## C11H10N2 (space group P-1)
r2SCAN+SOC results
VB spin splitting: 0.00 meV
k-linear spin-splitting coefficient of the valence band: 0.00 eV Å
conduction-band spin splitting Δc: 0.00 meV
spin-splitting coefficient αCB: 0.00 eV Å

## FrCa2Ta3O10 (space group P4/mmm)
r2SCAN+SOC results
VB spin splitting: 0.00 meV
k-linear spin-splitting coefficient of the valence band: 0.00 eV Å
conduction-band spin splitting Δc: 0.00 meV
spin-splitting coefficient αCB: 0.00 eV Å

## C5H6OS2 (space group P21/c)
r2SCAN+SOC results
VB spin splitting: 0.00 meV
k-linear spin-splitting coefficient of the valence band: 0.00 eV Å
conduction-band spin splitting Δc: 0.00 meV
spin-splitting coefficient αCB: 0.00 eV Å

## CsGeO2RbS (space group C2/m)
r2SCAN+SOC results
VB spin splitting: 0.00 meV
k-linear spin-splitting coefficient of the valence band: 0.00 eV Å
conduction-band spin splitting Δc: 0.00 meV
spin-splitting coefficient αCB: 0.00 eV Å

## Cs4H2S (space group I-42d)
r2SCAN+SOC results
VB spin splitting: 0.00 meV
conduction-band spin splitting Δc: 0.00 meV

## C8H8O3 (space group P-1)
r2SCAN+SOC results
VB spin splitting: 0.00 meV
k-linear spin-splitting coefficient of the valence band: 0.00 eV Å
conduction-band spin splitting Δc: 0.00 meV
spin-splitting coefficient αCB: 0.00 eV Å

## Ga2HfO8Sr3 (space group P-3m1)
r2SCAN+SOC results
VB spin splitting: 0.00 meV
k-linear spin-splitting coefficient of the valence band: 0.00 eV Å
conduction-band spin splitting Δc: 0.00 meV
spin-splitting coefficient αCB: 0.00 eV Å

## AsAuSe4 (space group P-1)
r2SCAN+SOC results
VB spin splitting: 0.00 meV
k-linear spin-splitting coefficient of the valence band: 0.00 eV Å
conduction-band spin splitting Δc: 0.00 meV
spin-splitting coefficient αCB: 0.00 eV Å

## RbSr2NbO5 (space group Immm)
r2SCAN+SOC results
VB spin splitting: 0.00 meV
k-linear spin-splitting coefficient of the valence band: 0.00 eV Å
conduction-band spin splitting Δc: 0.00 meV
spin-splitting coefficient αCB: 0.00 eV Å

## double perovskite LaMgNaO6Te
r2SCAN+SOC results
VB spin splitting: 0.00 meV
k-linear spin-splitting coefficient of the valence band: 0.00 eV Å
conduction-band spin splitting Δc: 0.00 meV
spin-splitting coefficient αCB: 0.00 eV Å

## N2Sr2Zn (space group I4/mmm)
r2SCAN+SOC results
VB spin splitting: 0.00 meV
k-linear spin-splitting coefficient of the valence band: 0.00 eV Å
conduction-band spin splitting Δc: 0.00 meV
spin-splitting coefficient αCB: 0.00 eV Å

## CaCs2O7V2 (space group P21/c)
r2SCAN+SOC results
VB spin splitting: 0.00 meV
k-linear spin-splitting coefficient of the valence band: 0.00 eV Å
conduction-band spin splitting Δc: 0.00 meV
spin-splitting coefficient αCB: 0.00 eV Å

## Br3I3Na8O (space group R-3m)
r2SCAN+SOC results
VB spin splitting: 0.00 meV
k-linear spin-splitting coefficient of the valence band: 0.00 eV Å
conduction-band spin splitting Δc: 0.00 meV
spin-splitting coefficient αCB: 0.00 eV Å

## BrClSn (space group Pnma)
r2SCAN+SOC results
VB spin splitting: 0.00 meV
k-linear spin-splitting coefficient of the valence band: 0.00 eV Å
conduction-band spin splitting Δc: 0.00 meV
spin-splitting coefficient αCB: 0.00 eV Å

## Ga3NO3 (space group Pm)
r2SCAN+SOC results
VB spin splitting: 0.00 meV
conduction-band spin splitting Δc: 0.00 meV

## Cd3Cl8Sr (space group R-3m)
r2SCAN+SOC results
VB spin splitting: 0.00 meV
k-linear spin-splitting coefficient of the valence band: 0.00 eV Å
conduction-band spin splitting Δc: 0.00 meV
spin-splitting coefficient αCB: 0.00 eV Å